{"compound": "BaZrPb6", "space_group": "P4/mmm, no. 123", "system": "fixed BaZrIn6 cell", "method": "GGA-PBEsol", "N(E) within ~0.2 eV of E_F [states/eV per atom]": 0.608}